DFT results

Within HSE06@PBE, a (110)-oriented 3C-SiC surface (13.9 Å film with H-terminated surfaces) is found to have a calculated lowest direct band-gap energy E_dir of 2.681 eV. In experiments on bulk SiC (cubic, F-43m), the smallest direct gap is 6.0 eV (300 K).